First-principles data

Q: What does HSEsol give for substitutional Sb on the Co site in delafossite PtCoO2 (on 1 of 7 sublattice sites)?
A: The density of states within about 0.4 eV of the Fermi level is 0.326 states/eV per atom.

Q: What does rVV10 give for a neutral Ta-on-Ti antisite in Ti2TaMoS8 in Imm2 (relative to the pure elements, supercell of 24 atoms)?
A: The formation energy is 0.6 eV.

Task: estimate the DFT-HSE06 result for substitutional Bi on the Pb site (site 2 of 7) in Pb7Se3Te4 in Cm (on 1 of 21 sublattice sites).
Answer: calculated gap between filled and empty levels 0.000 eV

Q: What does BEEF-vdW give for a neutral N interstitial in BaAgZn2 in R-3m (relative to the pure elements, supercell of 32 atoms) (remark: doubtful: it includes the strain energy of another functional's geometry)?
A: The formation energy is -0.3 eV.

Task: estimate the TM result for a neutral vanadium vacancy in V2Mo2Al3 in R-3m (relative to the pure elements, supercell of 28 atoms) (remark: doubtful: it includes the strain energy of another functional's geometry).
Answer: formation energy 2.2 eV

Q: What does DFT-PBEsol give for W substituting for Mg in akimotoite (MgSiO3) in R-3 (1 in 14)?
A: The substitution energy is 8.3 eV.

Q: What does DFT-PBEsol give for substitutional La on the Y site in a sheet of YI3 (on 1 of 8 sublattice sites)?
A: The ionization potential is 6.5 eV.

Task: estimate the r2SCAN+SOC result for Ag2In4BiSbTe4 in C222.
Answer: formation energy -0.3 eV per atom